| Compound | Symmetry | System | Functional | Remark | Result |
|---|---|---|---|---|---|
| Ga3AlN3Sb | P3m1 | - | vdW-DF-C09 | - | cell volume per atom 15.2 Å³ per atom |
| ordered Mg₀.₅Cd₀.₅S₀.₅Te₀.₅ | R3m | (11-20) plane strained biaxially by +1% | DFT (PBE) | doubtful | average high-frequency dielectric constant 6.365; n∞ (orientational average) 2.523 |